transition-state theory on HSE06-D3(BJ)//r2SCAN+rVV10 predicts that tricarbonyl(trimethylenemethane)ruthenium adsorbed on a full inhibitor layer of butylphosphonic acid (bound by BuPO3H2 + OH* → PC4H10O3* + H2O; 3.4 per nm²), less one molecule per cell, on amorphous SiO2 surface with an OH density of 4.1 nm⁻² (1.45 nm² cell, gas at 10 Pa) (remark: not checked against measurements; one patch of a glass that a learned potential made; the slab has a lower form; with estimated vibrations) has a log10(θ) at adsorption-desorption equilibrium for the intact molecule, 250 °C, reactions ignored of -7.6.